Computed values

r2SCAN+rVV10 gives NH2/NH-bearing a-Si3N4 in a rearranged geometry after 2.6 NH2 → F substitutions per nm² (in-plane supercell area: 1.16 nm2) (remark: from a provisional projection; one patch of a glass that a learned potential made) an initial-state average ICOHP of the back bonds to N left unbroken, for surface Si that gains 1 added F neighbors of -7.84 eV and a mean ICOHP of remaining silicon–nitrogen back bonds after the modification at surface Si attached to 1 added F of -8.11 eV.